clean GaSb(110), reaction Si2H6(g) → SiH3* + SiH3* (dissociative adsorption; SiH3 goes to the Sb atom and SiH3 to the Ga atom) at two bonded surface atoms (bare Ga and bare Sb), 1.58 nm² cell / r2SCAN+rVV10 / d_Si-Sb (new bond, final state): 2.56 Å / d_Si-Ga (new bond, final state): 2.40 Å
hafnium oxide (HfO2) (Pca2_1), Si_Hf–Ti_Hf, charge +1, spin 1/2, about C1 symmetry, nucleus: O with 1 Si at 1.86 Å and 2 Hf at 2.08 to 2.21 Å, 2.27 Å from the atom with the most spin / DFT-HSE06 (remark: a lower, rearranged state exists; the electron may be partly the host's own) / ¹⁷O A-tensor eigenvalue of smallest magnitude: -5.90 MHz / ¹⁷O HFC principal value Aii (second largest in magnitude): -6.49 MHz / ¹⁷O HFC principal value Aii (greatest in magnitude): -114 MHz / core-polarization contribution to the ¹⁷O isotropic hyperfine coupling constant: 30.5 MHz
amorphous organosilicate dielectric (SiCOH) with a CH2 bridge fraction of 0.25 (model composition Si32C16O48H32), reaction Si-O + CH3OH → Si-OCH3 + H-O of one molecule with one Si-O bond, for one 1.64 Å Si–O bond selected for low transition-state energy, attacked Si coordinated by 3 O and 1 C, leaving O by 2 Si, Si–O–Si angle 131° / rev-vdW-DF2 on r2SCAN+rVV10 geometries (remark: barely checked against measurements; the glass is a bond-switching model; probably about 0.2 eV too low, to judge by coupled cluster on molecules; the highest of 2 saddles) / transition-state energy relative to the gas-phase molecule and pristine glass: 0.78 eV / activation energy relative to the molecule's lowest-energy state next to the bond: 1.34 eV
Al2O3 on 4H-SiC(0001), Al atom (bonded to 5 O at 1.88 to 2.05 Å; 4.1 Å from the defect's centre; 2.1 Å into the amorphous Al2O3 from the interface at the Si face (0001) of 4H-SiC) at interstitial H (charge +1; 4.0 Å into the amorphous Al2O3 from the interface at the Si face (0001) of 4H-SiC) in a stack / r2SCAN ΔSCF on HSE06 geometries (remark: atoms' shifts narrowly missed their lab check; one small model of the interface; the frozen core made Al's shifts 12% off in test molecules) / Al 2p chemical shift relative to the same atom in the absence of the defect: 0.45 eV